Calculated properties

LiSc4Ir2 (space group R-3m) by WC -> density of electronic states g(E) within roughly 0.2 eV on either side of the Fermi level 0.882 states/eV per atom
Zr₃AlN (space group #63), uniaxial [001] strain of +3% by MS0 -> density of electronic states g(E) within roughly 0.2 eV on either side of the Fermi level 0.527 states/eV per atom
Nb₂Mo₃N₅ (space group #187) by GGA-PBEsol -> density of electronic states g(E) within roughly 0.2 eV on either side of the Fermi level 0.411 states/eV per atom
SrGe₂P₂ (space group #166), uniaxial [0001] strain of -1.5% by rev-vdW-DF2 -> density of electronic states g(E) within roughly 0.2 eV on either side of the Fermi level 0.048 states/eV per atom, strain energy per atom 1.061 meV atom⁻¹, tension-positive uniaxial stress -0.960 GPa
BaPbMnZn2As2O2 (space group I4mm) by r²SCAN -> density of electronic states g(E) within roughly 0.2 eV on either side of the Fermi level 0.068 states/eV per atom, spin polarisation of the electronic states near the Fermi level 28.89 %, largest atomic spin magnetic moment 4.365 Bohr magnetons
TaMoCo₃Al₃ (space group #25) by r²SCAN -> density of electronic states g(E) within roughly 0.2 eV on either side of the Fermi level 0.474 states/eV per atom, spin polarisation of the electronic states near the Fermi level 11.82 %, largest atomic spin magnetic moment 1.890 Bohr magnetons
BaNi₂O₃ (space group #65) by GGA-PBEsol -> density of electronic states g(E) within roughly 0.2 eV on either side of the Fermi level 0.710 states/eV per atom, spin polarisation of the electronic states near the Fermi level -23.64 %, largest atomic spin magnetic moment 0.195 Bohr magnetons
RuNiCu (space group #44), uniaxial [010] strain of +2.4% by r²SCAN -> density of electronic states g(E) within roughly 0.2 eV on either side of the Fermi level 1.441 states/eV per atom, average Fermi velocity 2.125 10⁵ m/s, strain energy per atom 2.426 meV atom⁻¹, tension-positive uniaxial stress 2.713 GPa
CoNi₂ (space group #12), uniaxial [010] strain of -1% by r²SCAN -> density of electronic states g(E) within roughly 0.2 eV on either side of the Fermi level 0.851 states/eV per atom, spin polarisation of the electronic states near the Fermi level -68.63 %, largest atomic spin magnetic moment 1.902 Bohr magnetons
MoNi₇ (space group #187), +0.5% isotropic strain within the (0001) plane by HSE12s -> density of electronic states g(E) within roughly 0.2 eV on either side of the Fermi level 0.592 states/eV per atom, strain energy per atom 0.717 meV atom⁻¹, average in-plane normal stress (+ tensile, − compressive) 2.035 GPa
Ce₂AsCl₂I (space group #99), uniaxial [001] strain of +1% by optB86b-vdW -> density of electronic states g(E) within roughly 0.2 eV on either side of the Fermi level 2.434 states/eV per atom, spin polarisation of the electronic states near the Fermi level 96.14 %, largest atomic spin magnetic moment 1.004 Bohr magnetons
B2 TiRu, uniaxial [111] strain of -0.5% by WC -> density of electronic states g(E) within roughly 0.2 eV on either side of the Fermi level 0.265 states/eV per atom, average Fermi velocity 6.702 10⁵ m/s, strain energy per atom 0.253 meV atom⁻¹, tension-positive uniaxial stress -1.209 GPa